DFT results

Within r²SCAN ΔSCF, the (O_i–P_C) defect complex in 4H-SiC (4H polytype, charge -1, on the C site with 4 Si at 1.89 Å, atom: O with 3 Si at 1.65 to 1.73 Å, part of the defect) (remark: such values missed their lab check) is found to have a ΔEB(O 1s) relative to O_C (q = +2) of -4.73 eV, an initial-state O 1s binding-energy shift with respect to the O_C defect with charge +2 of -5.72 eV and a final-state component of the O 1s CLS (vs. O_C with q = +2) of 0.99 eV. Within HSE, Ir_Zr in monoclinic ZrO2 (ground-state structure at each charge state q) (remark: the spin is unsure; not checked against measurements) is found to have a relaxation volume in charge state +1 with the Fermi level at the valence band maximum of -1.1 Å3 and a relaxation volume for q = +1, EF at the CBM of -1.7 Å3. Within harmonic transition-state theory on optB88-vdW//rev-vdW-DF2, the reaction NH3* + O* → NH2* + OH* on the N/Ti-terminated TiN(100) surface (remark: the same calculation in rev-vdW-DF2 missed its lab check on barriers; no saddle was found on the path) is found to have a log10 of the reverse rate constant in s⁻¹ at 300 °C, per site at unit coverages of 13.1. Within r²SCAN+rVV10, the reaction N-SiH3* + NH3 → N-SiH2(NH2)* + H2 (co-reactant's ligand exchange; following N-H* + SiH3(NiPr2) → N-SiH3* + HNiPr2; the grafted Si is bonded to one NH of the surface) on β-Si3N4(0001) with 6.0 NH2 and 6.0 NH per nm² (1.50 nm² cell) (remark: this method missed its lab check on barriers) is found to have an Ea from the adsorbed state of 1.34 eV, an ETS − E(separated reactants) of 1.07 eV and a reverse reaction barrier relative to the adsorbed product state of 1.65 eV.